Computed values

Br1 Fe1 Te1 (#160) by HSE06 hybrid DFT (remark: not the ground state; doubtful: it includes the strain energy of another functional's geometry) -> formation energy -0.20 eV per atom
Ag1 Ba1 P1 S4 (#82) by DFT (PBEsol) (remark: doubtful: it relaxed to a cell whose proportions differ from the given one's by over 8%) -> formation energy -0.79 eV per atom
C4 Cr4 N1 W1 (#166) by rSCAN (remark: doubtful: it includes the strain energy of another functional's geometry) -> formation energy -0.05 eV per atom
Ir1 V7 (#229) by PET-OMAD-S (machine-learned potential) -> formation energy -0.27 eV per atom
Cs1 Te4 Tl1 Y2 (#187) by HSE06 hybrid DFT -> formation energy -1.44 eV per atom
CoSi2 (Pnnm) by DFT (PBEsol) -> formation energy -0.30 eV per atom [experiment: CoSi2 (Fm-3m): formation enthalpy -24.6 kcal/mol (298 K)]
Sb2O2Se (Immm) by PBEsol+D3(BJ) -> formation energy -0.74 eV per atom
Fe1 Mn1 Si2 (#123) by DFT-LDA (remark: doubtful: it includes the strain energy of another functional's geometry) -> formation energy -0.57 eV per atom